Calculated properties

Within harmonic transition-state theory on optB88-vdW//rev-vdW-DF2, the reaction Co(CH3CH(CH3)NC(CH2)NCH(CH3)CH3)(iPr-amd)* → Co(iPr-amd)* + CH3CH(CH3)NC(CH2)NCH(CH3)CH3* on Si-terminated CoSi2(111) (iPr-amd: N,N'-diisopropylacetamidinate) (remark: the same calculation in rev-vdW-DF2 missed its lab check on barriers) is found to have a log10 of the forward rate constant in s⁻¹ (200 °C) of 6.6, a log10 of the forward rate constant in s⁻¹ (300 °C) of 7.7, a log10 of the forward rate constant in s⁻¹ (400 °C) of 8.5 and a log10 of the backward rate constant in s⁻¹ (300 °C, per site at unit coverages) of -7.2.